Calculated properties

Formula, Symmetry, Case, Method, Remark, Result, experiment
PtS, P42/mmc, "Al substituting for Pt, 1 in 16", HSE06, -, calculated largest gap near EF 0.844 eV; calculated energy separation between the highest filled and lowest empty states 0.000 eV, "PtS (tetragonal, B17, P42/mmc): band gap 0.64 eV (polycrystal, thermal gap, p-type)"
InAl3P2As2, Cm, -, SOGGA, -, calculated largest gap near EF 1.314 eV; calculated energy separation between the highest filled and lowest empty states 1.314 eV, -
Ba2SmCu3O6, P4/mmm, -, PBEsol, -, a 3.838 Å; unit-cell edge length c 11.86 Å; mass per unit volume 6.766 g/cc; mean nearest-neighbor separation 2.071 Å; separation of the closest pair of atoms 1.785 Å, "a = 3.884, c = 11.822 Å (tetragonal, oxygen-deficient)"
TaSiP, "P4/nmm, tetragonal", -, PBEsol, -, formation energy from the elements -0.72 eV atom⁻¹, -
Hf₂Zr₂CN₃, "R3̄m, rhombohedral", "neutral nitrogen-on-carbon antisite (N_C), 32 atoms per supercell, pure elements as reference", LDA, doubtful: it includes the strain energy of another functional's geometry, E_f -2.71 eV, -
Ti₂Pt₃Zn₂, "R3̄m, rhombohedral", "aluminum atom occupying a zinc lattice site (Al_Zn), 1/8 substitution", HSE06, doubtful: it includes the strain energy of another functional's geometry, substitution energy E_sub -0.52 eV, -
Rb₂FeH₄, "I4/mmm, tetragonal", -, MACE-MPA-0 (machine-learned potential), -, K0 16 GPa, -
InGaTe₂, -, free-standing 2D crystal, LDA, doubtful, ionisation energy 5.61 eV, -
TaNbC₂, "P4/mmm, tetragonal", -, PBEsol, -, mass per unit volume 11.28 g/cc; mean nearest-neighbor separation 2.221 Å; average nearest-neighbor distance around Nb (CN = 6) 2.222 Å; average nearest-neighbor distance around Ta (CN = 6) 2.222 Å, -
Sc₄Ru₃In, "P4/mmm, tetragonal", "magnesium atom occupying a scandium lattice site (Mg_Sc), 1/16 substitution", r2SCAN, -, substitution energy E_sub 1.18 eV, -
Ni₃Cu₄, "I4/mmm, tetragonal", -, PBEsol+DMFT, -, maximum dynamically screened moment of a d shell in the paramagnetic state 0.244 Bohr magnetons; maximum instantaneous local moment of a d shell 1.002 Bohr magnetons, -
V₅Ru₆Zn, "Cmmm, orthorhombic", "(010) face, d_slab = 12.6 Å", HSE06, -, electronic DOS in a window of about ±0.2 eV centered on the Fermi energy 0.555 states/eV per atom, -
Ti₅CrN₆, "C2/m, monoclinic", "(010) face, d_slab = 8.9 Å", HSE06, not the ground state, calculated bandgap 0.00 eV, -
wurtz-stannite MgCu₂SiS₄, -, "gallium atom occupying a copper lattice site (Ga_Cu), doped with 25% gallium", LDA, -, calculated largest gap near EF 1.480 eV; calculated energy separation between the highest filled and lowest empty states 1.480 eV, "undoped MgCu2SiS4 (orthorhombic, Pmn21): band gap 3.2 eV"
AgAl7, P4/mmm, "neutral Al vacancy (site 4 of 4), 32-atom cell, Al-rich", PBEsol, doubtful, E_f 0.68 eV, -
Nb₂VMo, "Fm3̄m, cubic", "neutral niobium-on-molybdenum antisite (Nb_Mo), 32-atom supercell", r2SCAN, -, mean radial shift ⟨Δr⟩ of the defect's first neighbours (negative if inward) 0.035 Å; largest displacement magnitude among host-lattice atoms 0.035 Å, -
SrNiGa3, I4mm, "(100) surface, 4.3 Å film", r2SCAN, -, vacuum work function 3.37 eV, -
Ag₂GeSbS₄, "Pmn2₁, orthorhombic", "(010) face, d_slab = 12.0 Å", HISS, -, electronic DOS in a window of about ±0.2 eV centered on the Fermi energy 0.113 states/eV per atom, -
AlB2-type MnB2, P6/mmm, "Cd substituting for Mn, 1 in 8", PBEsol, -, electronic DOS in a window of about ±0.4 eV centered on the Fermi energy 0.345 states/eV per atom; DOS spin polarization near EF 16.15 %; total magnetization of the cell 3.205 Bohr magnetons; maximum site-projected spin moment 2.366 Bohr magnetons, -
cubic perovskite barium zirconium oxide, -, "phosphorus atom occupying an oxygen lattice site (P_O), doped with 16.7% phosphorus", TASK, -, calculated largest gap near EF 1.795 eV; calculated energy separation between the highest filled and lowest empty states 0.000 eV, "undoped BaZrO3 (cubic perovskite, Pm-3m): band gap 5.3 eV"
HgGeS, "P3m1, trigonal", "(112̄0) face, d_slab = 7.1 Å", LDA, -, calculated direct band gap 1.198 eV, -
Ti₂TlInSn₂, "Pm, monoclinic", -, r2SCAN, -, mean atomic volume 21.2 Å3/atom, -
CdHg₃Te₄, "R3m, rhombohedral", "(112̄0) face, d_slab = 4.6 Å", LDA, doubtful: it includes the strain energy of another functional's geometry, surface energy 0.34 J/m^2, -
CaAuAl, "Pnma, orthorhombic", "neutral calcium-on-gold antisite (Ca_Au), 24 atoms per supercell, pure elements as reference", r²SCAN+SOC, doubtful: it includes the strain energy of another functional's geometry, E_f 3.71 eV, -
BaPdAgZn, "R3m, rhombohedral", -, r2SCAN, -, mean atomic volume 24.8 Å3/atom, -
Fe₅Sn, "P3̄m1, trigonal", "neutral vacant iron site (Va_Fe) (next to 11 Fe and 3 Sn), 36-atom supercell", PBEsol, -, electronic DOS in a window of about ±0.4 eV centered on the Fermi energy 0.834 states/eV per atom; DOS spin polarization near EF -22.26 %; total magnetization of the cell 65.37 Bohr magnetons; maximum site-projected spin moment 2.710 Bohr magnetons, -
Zr₆C₅O, "C2/m, monoclinic", "boron atom occupying a carbon lattice site (B_C) (site 1 of 3), 1/20 substitution", HSE06, -, substitution energy E_sub 1.06 eV, -
Ti6N5, C2/m, -, r2SCAN, -, a 5.184 Å; b 8.961 Å; unit-cell edge length c 5.183 Å; mass per unit volume 5.229 g/cc; mean nearest-neighbor separation 2.045 Å; β angle of the conventional unit cell 109.6 °, -
BaPdP, "P2₁3, cubic", "neutral interstitial carbon (Cᵢ), 24-atom supercell", HSE06, -, electronic DOS in a window of about ±0.4 eV centered on the Fermi energy 0.354 states/eV per atom, -
MgCd2Te3, P3m1, "Bi substituting for Te (site 3 of 6), 1 in 18", PBEsol, "doubtful: the moment doesn't fit the electron count, so bands are partly filled on this k-mesh", total magnetization of the cell 0.555 Bohr magnetons; maximum site-projected spin moment 0.111 Bohr magnetons, -
ScZrP₂, "R3̄m, rhombohedral", -, HSE06, -, electronic DOS in a window of about ±0.4 eV centered on the Fermi energy 0.302 states/eV per atom, -
LaSn2Sb, P4/mmm, "Ge substituting for Sb, 1 in 8", HSE06, -, substitution energy E_sub 0.53 eV, -